With r2SCAN meta-GGA, we obtain for a Zn atom (bonded to 4 O; 2.94 Å from the defect) at interstitial H (charge +1; as a hydroxyl; nearest metals Ga at 2.5 Å, Zn at 2.5 Å, Zn at 2.7 Å, Ga at 2.7 Å and Ga at 2.8 Å) in amorphous InGaZnO4 (a-InGaZnO4) (remark: not checked against measurements; a learned potential made the glass; includes a lasting rearrangement of the glass; without the cell's charged background, about 0.2 eV higher per unit of positive charge; with the core hole its sign may differ) a Zn 1s BE shift (initial state only) vs. mean Zn BE of the defect-free film of 0.38 eV and an initial-state zinc 1s core-electron binding energy minus that of the same atom without the defect of 0.20 eV.